{"formula": "scheelite-type lithium scandium tetrafluoride", "xc": "DD-r²SCANH", "theoretical band gap [eV]": 12.18}